{"compound": "MnGaO₂(BO₃)", "space_group": "P2₁/c", "method": "r2SCAN+U", "density [g/cm³]": 5.05}
{"compound": "Sn₂GeSi", "space_group": "P2₁/m", "method": "r2SCAN", "energy above competing phases [meV/atom]": 34}
{"compound": "Ge2TeSe", "space_group": "R-3m", "method": "r2SCAN+rVV10", "volume [Å³/atom]": 24}
{"compound": "Fe₂Ni₂Ir", "space_group": "C2/m", "method": "r2SCAN", "largest atomic moment [μB]": 3.18, "magnetisation [T]": 0.89, "size of the spin polarisation at Fermi level [%]": 37, "lead of parallel spins over the best other order [meV per magnetic atom]": -35}